First-principles data

According to DFT (PBEsol), a Ge_Al center (site 2 of 3) in Al6Ga [R-3m, no. 166] (on 1 of 24 sublattice sites) has a substitution energy of 0.32 eV. At the rev-vdW-DF2 level, Cd substituting for Sb (next to 6 Te) in GeSb2STe3 [R3m] (1 in 8) shows a substitution energy of -0.26 eV.